Calculations on Co2GeSi (P21) (uniaxial strain ε = +1% along [100]) with CHGNet 0.3.0+D3(BJ) (machine-learned potential) yield an energy relative to the unstrained structure of 0.414 meV/atom and an axial stress under uniaxial loading (tensile positive) of 1.159 GPa.